A slab model of the (110) surface of dimagnesium plumbide (ca. 10 Å thick, outermost lead exchanged for silicon) was studied in HSE03 (remark: doubtful: the step to a band edge, which was taken from another method's bands, may not hold here), where its WF equals 3.48 eV.
Within DFT (r2SCAN), Bi substituting for V in VNb2CN2 [P-6m2] (1 in 4) is found to have a ΔE$_{sub}$ of 7.40 eV.
Within DFT (PBE), the (100) surface of Ta2AsP [Imm2] (8.4 Å film) is found to have a DOS within ~0.2 eV of E$_{F}$ of 0.551 states/eV per atom.
Within DFT (LDA), the (010) facet of orthorhombic Cd2 S1 Te2 Zn1 [Imm2] (d$_{slab}$ = 6.5 Å) is found to have an average nearest-neighbour interatomic distance of 2.542 Å, a vertical distance between the film's topmost and bottommost nuclei of 4.946 Å and a minimum distance between any two atoms of 2.345 Å.